triclinic C$_{18}$H$_{8}$B$_{2}$N$_{4}$O$_{4}$ in P$\bar{1}$, no. 2, at 2 GPa / r²SCAN+D3(BJ) (remark: doubtful: two programs disagree under rVV10) / effective mass of electrons 2.15 m₀
rhombohedral Br2 Sr2 Te1 in R$\bar{3}$m, no. 166 / r²SCAN+D3(BJ) / effective mass of electrons 0.59 m₀
monoclinic Mg5 S2 Se1 Te2 in C2/m, no. 12 / EV93 / effective mass of electrons 0.29 m₀
orthorhombic As1 Be1 P1 Sn1 in I2$_{1}$2$_{1}$2$_{1}$, no. 24 / r²SCAN / effective mass of electrons 0.30 m₀
Ruddlesden-Popper Ba$_{2}$ZrO$_{4}$ in I4/mmm, no. 139, +1.5% shear strain between [001] and [100] / GGA-PBEsol (remark: doubtful) / effective mass of electrons 0.52 m₀
triclinic C$_{4}$H$_{8}$N$_{2}$O$_{2}$Se in P$\bar{1}$, no. 2, at 1.5 GPa / LDA (remark: doubtful) / effective mass of electrons 3.06 m₀
Li2ThBi2 in P-3m1, at 3 GPa / LDA (VWN) / effective mass of electrons 0.31 m₀
monoclinic C$_{2}$H$_{9}$N$_{4}$Te$_{4}$P in Cc, no. 9 / HSE06+D3(BJ) (remark: doubtful) / effective mass of electrons 1.01 m₀